Computed values

DFT-r2SCAN predicts that FeCo4Pt3 in Immm has an electrons per atom (filled shells, Fe 3d) of 6.5, a band centre from the Fermi level (filled shells, Fe 3d) of -3.67 eV, an electrons per atom (filled shells, Co 3d) of 7.7, a band centre from the Fermi level (filled shells, Co 3d) of -2.75 eV, an electrons per atom (filled shells, Pt 5d) of 9.0 and a band centre from the Fermi level (filled shells, Pt 5d) of -3.92 eV.
DFT-r2SCAN gives LaCo2SbAs in P4/nmm an electrons per atom (filled shells, As 4p) of 3.5 and a band centre from the Fermi level (filled shells, As 4p) of -3.94 eV.